Simulation summary

WNbSe₂Te₂ (P3m1), -0.5% equibiaxial strain in (0001)
functional: rev-vdW-DF2
remark: doubtful: the average over energy may be far from the value at the Fermi level itself, and can even change the other way
density of states within about 0.4 eV of the Fermi energy: 0.509 states/eV per atom